## reaction TiCpCl3(g) + 7 SiH2I2(g) → TiSi2(s) + CpH(g) + 7/2 SiI4(g) + 3/2 SiCl2(g) + 13/2 H2(g)
ωB97M-V with measured sublimation enthalpies and rev-vdW-DF2's formation energy of the solid results
remark: this method missed its lab check
Δ_rH(298 K): 1.94 eV

## reaction 3 Al(CH3CH(CH2)CH3)3(g) + Ni(CH2CHCH2)Cp(g) → NiAl(s) + Al(CH3CH(CH2)CH3)2Cp(g) + Al(CH3CH(CH2)CH3)2(CH2CHCH2)(g) + 5 CH3C(CH2)CH3(g) + 5/2 H2(g)
ωB97M(2) with measured sublimation enthalpies and rev-vdW-DF2's formation energy of the solid results
remark: the same calculation in ωB97M-V missed its lab check
Δ_rH(298 K): 2.65 eV